Simulation summary

Within HSE06 with spin–orbit coupling, holes in MgTi2O5 in Cmc21 is found to have a thermopower at 300 K for a doping level of 1e+18 cm⁻³ of 690 uV/K, a thermopower at 300 K for a doping level of 1e+19 cm⁻³ of 492 uV/K, a thermopower at 300 K for a doping level of 1e+20 cm⁻³ of 297 uV/K and a thermopower at 300 K for a doping level of 1e+21 cm⁻³ of 123 uV/K.